DFT results

Task: estimate the ωB97M(2) with measured sublimation enthalpies result for the reaction Ru(EtCp)2(g) + 14 NH3(g) → Ru(s) + 14 HCN(g) + 23 H2(g) (remark: the same calculation in ωB97M-V missed its lab check).
Answer: enthalpy of reaction at 298 K 25.86 eV